DFT results

crystal; space group; case; theory; average displacement of first-nearest-neighbor atoms away from the defect site [Å]; maximum atomic displacement in the host lattice [Å]
intermetallic Mg17Tl6Al6; C2; neutral magnesium vacancy (site 7 of 9), supercell of 29 atoms; LDA; -0.194; 2.507